DFT-PBEsol predicts that ordered Sn₀.₁₂₅Si₀.₈₇₅C in P3m1 (-2% uniaxial deformation along [0001]) has a static dielectric constant of 11.0.